An O atom (bonded to 1 In and 3 Zn; 1.89 Å from the defect) at an O vacancy holding one H (charge -1; as H on metal; the missing O was bonded to 1 In and 2 Zn; nearest metals Zn at 1.8 Å, In at 2.1 Å, Zn at 2.8 Å, Zn at 2.8 Å and Zn at 3.0 Å) in amorphous mixed oxide of indium, gallium and zinc in the atomic proportions 1:3:6 was studied in DFT (r2SCAN) (remark: such values missed their lab check; a learned potential made the glass; it may ionize in a larger cell; metals trap two of the electrons, and in HSE06 such forms are almost never as stable as charge +1), where its quadrupole coupling C_Q of ¹⁷O equals -1.82 MHz and its field-gradient asymmetry η equals 0.82.
Within r2SCAN+rVV10, the reaction HF(g) → HF(surface, split or whole) on AlN(10-10), with one NH2 on each top Al and one H on each top N, after adsorbing 1.1 HF per nm² (surface unit cell of 0.93 nm²) (remark: not checked against measurements) is found to have a mean reaction energy (from zero up to this coverage) of -1.86 eV.
The ligand transfer F* + AlCl(CH3)2 → Cl* + AlF(CH3)2, which hands Cl to a top Hf atom (originally bonded to 6 F) on HfF4 (amorphous) (surface unit cell of 1.39 nm²) was studied in rev-vdW-DF2//r2SCAN+rVV10 (remark: not checked against measurements; one site of one small amorphous model), where its reaction energy (from the separated reactants to the separated products) equals -0.03 eV, its reaction energy (from the separated reactants to the adsorbed products, before desorption) equals -1.24 eV and its desorption energy of the gaseous product equals 1.22 eV.
the gas-phase dissociative ionization e⁻ + BMe3(AsH3) → BMe3⁺ + AsH3 + 2 e⁻ was studied in B2GP-PLYP-D3(BJ)//ωB97X-D3(BJ) (remark: not checked against measurements), where its thermochemical threshold energy at 0 K equals 9.86 eV.
anatase-phase TiO2 in which germanium replaces 5 of the titanium atoms in 8 formula units (space group P2, single quasi-random configuration, relaxed stress-free cell) was studied in HSE06 on r2SCAN+rVV10 geometries (remark: not checked against measurements), where its calculated band gap equals 4.4 eV.
Within DFT (r2SCAN), an O atom (bonded to 2 In and 1 Zn; 3.38 Å from the defect) at an O vacancy (charge +2; the missing O was bonded to 3 In and 1 Zn; nearest metals Zn at 2.1 Å, In at 2.2 Å, In at 2.5 Å, In at 2.7 Å and Zn at 3.4 Å) in a-InZnO (In:Zn = 1:1) (remark: not checked against measurements; a learned potential made the glass; without the cell's charged background, about 0.2 eV higher per unit of positive charge; with the core hole its sign may differ) is found to have an initial-state O 1s binding-energy shift (relative to its element's mean in the defect-free film) of 0.11 eV and an initial-state O 1s binding-energy shift (relative to the same atom without the defect) of 0.33 eV.
Within r2SCAN on HSE06 geometries, zirconium in an interstitial position in silicon (charge 0, spin 1, about C3v symmetry, nucleus: Si with 4 Si at 2.33 to 2.35 Å, 4.54 Å from the atom with the most spin, mean of 6 alike) (remark: the ground state is unsure; not fully relaxed; the isotropic part lacks core polarization) is found to have an isotropic ²⁹Si hyperfine coupling a of -9.01 MHz and an axial ²⁹Si hyperfine coupling b (A∥ = a + 2b) of -0.09 MHz.
Within DFT (r2SCAN), F on O's site in amorphous In-Ga-Zn oxide (In:Ga:Zn = 3:2:1) (mean over sites) (remark: a learned potential made the glass; not checked against measurements; some of its traps are shallow in r2SCAN, and may ionise in a larger cell) is found to have a transition level below conduction band (+1/-1) of -1.02 eV.
an isolated neutral S–Mo atom pair (state: lowest found, energy reference: free atoms) was studied in scalar-relativistic PBE0 (remark: not checked against measurements), where its interaction energy (0.5 Å apart) equals 1244.9 eV, its interaction energy (0.6 Å apart) equals 716.3 eV, its interaction energy (0.7 Å apart) equals 440.8 eV, its interaction energy (0.8 Å apart) equals 278.9 eV, its interaction energy (0.9 Å apart) equals 176.0 eV and its interaction energy (1 Å apart) equals 109.8 eV.
the gas-phase reaction Si(OMe)3(OtBu) → Si(OMe)2(OtBu) + OMe was studied in PBE0-D3(BJ), where its Si-O distance to the leaving ligand in the reactant equals 1.628 Å, its total Wiberg-Mayer bond order to the leaving ligand equals 0.76, its relaxed force constant of the bond that breaks equals 487 N/m, its Bader charge on the leaving ligand in the reactant equals -0.82 e and its electronic dissociation energy to unrelaxed fragments equals 514 kJ/mol.
Within ωB97M-V//r2SCAN+rVV10, the reaction O-H* + RuCpEt(CO)2 → O-RuEt(CO)2* + CpH (RuCpEt(CO)2 = dicarbonyl(cyclopentadienyl)(ethyl)ruthenium) at a full inhibitor layer of bis(dimethylamino)dimethylsilane (bound by SiMe2(NMe2)2 + H* → SiC4H12N* + C2H7N; 0.7 per nm²) on methyl-functionalized amorphous SiO2 (model of SiOCH) with 2.8 Si-CH3/nm² and 1.4 OH/nm² (1.45 nm² surface unit cell) (remark: not checked against measurements; one patch of a glass that a learned potential made; the slab may have a lower form) is found to have a transition-state energy (relative to the separated reactants) of 1.40 eV, an activation barrier (from the adsorbed state) of 2.15 eV, a shift of the transition-state energy by the inhibitor (inhibited less uninhibited surface, each at its best site) of 0.58 eV, a reaction energy (from the separated reactants to the adsorbed products) of 0.93 eV and a reaction energy (from the separated reactants to the separated products) of 1.98 eV.
monoclinic P21/c ZrO2 with 12.5% cation-site Fe doping and 3.12% of O sites vacant for charge compensation (stress-free, Zr28Fe4O62 SQS supercell, one configuration) was studied in HSE06 on r2SCAN+rVV10 geometries (remark: not checked against measurements), where its highest filled level relative to the polar Pca21 phase's (aligned at the anions) equals -0.13 eV and its lowest empty level relative to the polar Pca21 phase's (aligned at the anions) equals 0.07 eV.
The (111) coherent twin boundary in gallium antimonide [F-43m] (rotation twin, n = 2×10²⁰ cm⁻³) was studied in HSE06 on r2SCAN geometries (remark: not checked against measurements; the cell has little or no gap), where its fault energy equals 21.5 mJ/m².
the gas-phase dissociative electron attachment e⁻ + NiMe2 → NiMe⁻ + CH3 was studied in PBE0-D3(BJ)//ωB97X-D3(BJ) (remark: not checked against measurements; a ground state's spin is unsure), where its thermochemical threshold energy at 0 K equals 1.38 eV.
Within CCSD(T)//PBE0-D3(BJ), the gas-phase reaction GaH(NMe2)2 → Ga(NMe2)2 + H (remark: not checked against measurements) is found to have a bond dissociation enthalpy at 298 K of 349.4 kJ/mol.
Within DFT (PBEsol), germanium diffusion in bulk face-centered cubic copper (remark: the same calculation in r2SCAN missed its lab check) is found to have a migration barrier of the pair of substitutional Ge and a vacancy on Cu sites of 0.82 eV.
Within DFT (r2SCAN), tetragonal (P42/nmc) ZrO2 doped with 6.25 at.% Ti (cation basis) (Zr30Ti2O64 SQS supercell, one configuration, matched to the polar phase's (001) plane at 0% biaxial strain, own lowest-energy orientation) (remark: the same calculation in r2SCAN+rVV10 missed its lab check) is found to have a mean static permittivity (at fixed strain) of 52.5, a static permittivity normal to the film (at fixed strain, with its fourfold axis in the film's plane) of 74.8, a lowest principal static permittivity (at fixed strain) of 18.3, a middle principal static permittivity (at fixed strain) of 56.9 and a highest principal static permittivity (at fixed strain) of 82.3.
An O atom (bonded to 2 Ga and 1 Zn at 1.81 to 1.97 Å) in low-density non-crystalline InGaZnO4 (mass density 4.75 g/cm³) (defect-free quenched configuration #7) was studied in DFT (r2SCAN) (remark: such values missed their lab check; a learned potential made the glass), where its quadrupole coupling C_Q of ¹⁷O equals 4.70 MHz and its field-gradient asymmetry η equals 0.55.
Within transition-state theory on PBE0-D3(BJ), the gas-phase reaction Co(acac)3 + HF → CoF(acac)2 + Hacac (acac: acetylacetonato) (remark: not checked against measurements; the products need a change of spin; the barrier from the reactants' complex may be much higher) is found to have a log10 of the rate per molecule in s⁻¹ under 100 Pa of the co-reactant (200 °C) of -6.4, a log10 of the rate per molecule in s⁻¹ under 100 Pa of the co-reactant (300 °C) of -4.6 and a log10 of the rate per molecule in s⁻¹ under 100 Pa of the co-reactant (400 °C) of -3.3.
the Σ35 (513)[11-2] symmetric tilt grain boundary in CsCl-type NiAl was studied in RPBE (remark: not checked against measurements), where its grain boundary energy equals 1.094 J/m².
the reaction Ti(cyclo[CCHCHCHCHCH])* → Ti* + cyclo[CCHCHCHCHCH]* on Al-terminated Al3Ti(110) was studied in harmonic transition-state theory on rev-vdW-DF2 (remark: this method missed its lab check on barriers; the saddle has no imaginary mode on a rigid slab; the program warned about an electronic state), where its log10 of the forward rate constant in s⁻¹ (200 °C) equals -7.0, its log10 of the forward rate constant in s⁻¹ (300 °C) equals -3.4, its log10 of the forward rate constant in s⁻¹ (400 °C) equals -0.8 and its log10 of the backward rate constant in s⁻¹ (300 °C, per site at unit coverages) equals 9.3.
the splitting of the Ge–Ge bond of the SiGe model cluster GeH(SiH3)2-GeH3 in water with HF2⁻ as the etching species (reactants plus 3 explicit H2O, etchant conc. 1 M, direct non-adduct route) was studied in PBE0-D3(BJ)/SMD//B3LYP-D4 (remark: this method missed its lab check; the change with temperature is unreliable; ωB97M-V's barriers for Ge and SiGe are far above those from measured etch rates), where its log10 of the Eyring rate per bond in s⁻¹ (80 °C, 1 mol/L of etchant) equals -13.9.
CO* dissociation to C* and O* on Ru(0001) at a precoverage of 5.9 CO nm⁻² (1.02 nm² surface supercell) was studied in harmonic transition-state theory on r2SCAN+rVV10//rev-vdW-DF2 (remark: the same calculation in rev-vdW-DF2 missed its lab check on clean surfaces' barriers), where its log10 of the forward rate constant in s⁻¹ (200 °C) equals -9.2, its log10 of the forward rate constant in s⁻¹ (300 °C) equals -5.5, its log10 of the forward rate constant in s⁻¹ (400 °C) equals -2.9 and its log10 of the backward rate constant in s⁻¹ (300 °C, per site at unit coverages) equals -6.6.
SiH2I2 surface species on a TaSi2(10-12) slab with silicon termination was studied in rev-vdW-DF2 (remark: this method missed its lab check on binding energies; some starts fell apart, so it may be short-lived), where its harmonic free energy of adsorption at 10 Pa (200 °C) equals 0.13 eV, its harmonic free energy of adsorption at 10 Pa (300 °C) equals 0.38 eV and its harmonic free energy of adsorption at 10 Pa (400 °C) equals 0.64 eV.
The carbon–niobium complex (C_O–Nb_Hf) in baddeleyite-type hafnium oxide (charge state -1, 4-fold coordinated O site, C1 symmetry) was studied in HSE06 at r2SCAN's lattice, where its bond length C-Nb (at the defect) equals 1.903 Å.
gaseous Ge(SH)⁻ (triplet, anion of: (sulfanyl)germanium) was studied in PBE0-D3(BJ)//ωB97X-D3(BJ) (remark: the singlet is spin-contaminated, so the true gap is probably about twice this), where its electronic energy of the singlet relative to the triplet equals 0.20 eV.
Within DFT (PBEsol), molybdenum [Im-3m] (relaxed (112)[-1-11] shear, constant hydrostatic P = 8 GPa, stress and strain measured from the pressurized state) (remark: not checked against measurements) is found to have an ideal shear strength (first peak of the true stress) of 17.5 GPa and an engineering shear strain at the peak stress of 17.5 %.
gaseous ReS (name: rhenium monosulfide) was studied in B2GP-PLYP-D3(BJ)//ωB97X-D3(BJ) (remark: not checked against measurements; includes a large, rough spin-orbit shift; a ground state's spin is unsure), where its vertical electron affinity equals 2.07 eV and its adiabatic electron affinity equals 2.07 eV.
Boron substituting for silicon in zircon-type hafnium silicate was studied in hybrid DFT (HSE06) (remark: a charge may not be stable; the carriers may be the host's own; the host's gap may be too narrow; not checked against measurements), where its transition level above valence band (+1/0) equals 1.05 eV and its transition level below conduction band (+1/0) equals 6.17 eV.
An O atom (bonded to 3 In and 1 Ga at 1.85 to 2.30 Å) in amorphous In-Ga-Zn oxide (In:Ga:Zn = 3:1:1) (defect-free, quenched sample 2) was studied in LAK on r2SCAN geometries (remark: such values missed their lab check; a learned potential made the glass), where its quadrupole coupling C_Q of ¹⁷O equals 3.01 MHz.
Within r2SCAN+rVV10, the reaction Si-OH + H2O → Si-OH + H2O of one molecule with one Si-OH bond in amorphous SiO2 containing one OH for every six silicon atoms (simulated as Si36O75H6) (at one 1.61 Å bond picked as typical, with the attacked Si bonded to 4 O, and the leaving O to 1 H and 1 Si at an angle of 127° to the bond, at the transition state) (remark: the glass is a bond-switching model) is found to have an imaginary wavenumber with the rest of the glass held still of 635 cm-1, a distance from the attacked Si to the leaving O of 1.78 Å, a distance from the attacked Si to the molecule's O of 1.86 Å, a distance from the molecule's O to the transferred H of 1.38 Å and a distance from the leaving O to the transferred H of 1.09 Å.
C on O's site in MgO [Fm-3m] (charge -1, spin 1/2, about D3d symmetry, nucleus: Mg with 5 O at 2.10 to 2.17 Å and 1 C at 2.11 Å, 2.11 Å from the atom with the most spin, mean of 6 alike) was studied in PBEsol on HSE06 geometries (remark: the isotropic part lacks core polarization), where its isotropic ²⁵Mg hyperfine coupling a equals -7.06 MHz and its axial ²⁵Mg hyperfine coupling b (A∥ = a + 2b) equals -1.25 MHz.